Simulation summary

Ti3SeS5 [P31m, trigonal]
functional: RPA@r²SCAN
formation energy per atom: -1.45 eV/atom

GaZr2N [R-3m, rhombohedral]
functional: r²SCAN+D3(BJ)-ATM
formation energy per atom: -1.27 eV/atom

ordered Cd0.6Hg0.4Se [R3m, rhombohedral]
functional: LDA
remark: doubtful: it includes the strain energy of another functional's geometry
formation energy per atom: -0.38 eV/atom

Ba2SrAu3O6 [C2/m]
functional: mBEEF
formation energy per atom: -1.64 eV/atom

SnCuZr2 [P4/mmm, tetragonal]
functional: HSE06
formation energy per atom: -0.33 eV/atom

CoMnCaP2 [I-4m2, tetragonal]
functional: PET-OMat-S (machine-learned potential)
formation energy per atom: -0.87 eV/atom

Na3Li5S4 [Pm]
functional: MACE-MPA-0+D3(BJ) (machine-learned potential)
formation energy per atom: -1.29 eV/atom

AlNiCuMg [F-43m, cubic]
functional: r2SCAN
formation energy per atom: -0.29 eV/atom

AuAgY2Ca2Te6 [Amm2, orthorhombic]
functional: BEEF-vdW
formation energy per atom: -1.13 eV/atom

Y2B [R-3m, rhombohedral]
functional: HSE06
formation energy per atom: -0.02 eV/atom

Y2RuP [Amm2]
functional: BEEF-vdW
formation energy per atom: -0.91 eV/atom

CuTi4Sc [P4/mmm, tetragonal]
functional: vdW-DF2
remark: doubtful: it includes the strain energy of another functional's geometry
formation energy per atom: 0.00 eV/atom

InNaTe2 [P-3m1, trigonal]
functional: RPA@r²SCAN
formation energy per atom: -0.70 eV/atom

InTl2Cs3O6 [C2/m, monoclinic]
functional: LDA
remark: doubtful: it includes the strain energy of another functional's geometry
formation energy per atom: -1.45 eV/atom

Al5AgTaTi [P4/mmm, tetragonal]
functional: PBEsol
formation energy per atom: -0.18 eV/atom

LaZnAs [P3m1]
functional: HSE06
remark: doubtful: it includes the strain energy of another functional's geometry
formation energy per atom: -0.99 eV/atom